| Compound | Space group | Method | Result |
|---|---|---|---|
| Cu₂GeTe₂S | Imm2 | r²SCAN | Cu–S nearest-neighbor distance 2.26 Å; Ge–S nearest-neighbor distance 2.43 Å; Cu–Te nearest-neighbor distance 2.55 Å |
| FrClF₄ | Immm | r²SCAN | Cl–F nearest-neighbor distance 1.81 Å; Fr–F nearest-neighbor distance 3.07 Å |
| SrAl2As2 | P2/m | r²SCAN | Al–As nearest-neighbor distance 2.51 Å; Sr–As nearest-neighbor distance 3.06 Å |
| Ba₂TbInSe₅ | Cmc2₁ | r2SCAN+rVV10 | In–Se nearest-neighbor distance 2.52 Å; Tb–Se nearest-neighbor distance 2.76 Å; Ba–Se nearest-neighbor distance 3.26 Å |
| La₂FePt₃Si₄ | P-4m2 | r²SCAN | Pt–Si nearest-neighbor distance 2.44 Å; Fe–Si nearest-neighbor distance 2.47 Å; La–Si nearest-neighbor distance 3.26 Å |
| TaVFe₂ | P4/mmm | r²SCAN | V–Fe nearest-neighbor distance 2.53 Å; Ta–Fe nearest-neighbor distance 2.67 Å |
| K₃CeU₃Te₈ | R-3m | r2SCAN+rVV10 | U–Te nearest-neighbor distance 3.13 Å; Ce–Te nearest-neighbor distance 3.21 Å; K–Te nearest-neighbor distance 3.49 Å |
| Co₄AlSe₈ | F-43m | r²SCAN | Co–Se nearest-neighbor distance 2.34 Å; Al–Se nearest-neighbor distance 2.40 Å |